formula	space group	method	remark	highest optical phonon frequency at Γ [cm⁻¹]
ZrTi2Mn	P4/mmm	DFT (PBEsol)	without LO-TO splitting	273
TaMoB	#63	SevenNet-0 (machine-learned potential)	without LO-TO splitting	565
Zn3Se2Te	#119	DFT (PBEsol)	without LO-TO splitting	218
In2Ga3As3Sb2	#8	DFT (PBEsol)	without LO-TO splitting	247
V4Pt	#166	PET-MAD-S 1.6 (machine-learned potential)	without LO-TO splitting	304
LaRhNiGa2	#129	MACE-MPA-0 (machine-learned potential)	without LO-TO splitting	211
MnFe3Co2	#65	PET-OMat-S (machine-learned potential)	without LO-TO splitting	298
ZrNb3C2N2	P4/mmm	PET-OMat-S (machine-learned potential)	without LO-TO splitting	558
Re2SeTe3	#2	rVV10	without LO-TO splitting	272
MgCdSSe	#123	DFT (PBEsol)	without LO-TO splitting	228
Ru2CoAl3	#123	DFT (PBEsol)	without LO-TO splitting	388
Cd2HgSSe2	#36	DFT (PBEsol)	without LO-TO splitting	271